DFT results

We ran MACE-MPA-0 (machine-learned potential) on MgSc4Zr (P4/mmm) and found that its bulk modulus is 48 GPa. When AgAlSnS4 (I-4, tetragonal) (under biaxial strain of +1.6% in the (001) plane, other dimensions fixed) is calculated with PBEsol, the E(ε) − E(0) is 2.512 meV atom⁻¹ and the average in-plane stress (tensile positive) is 1.052 GPa.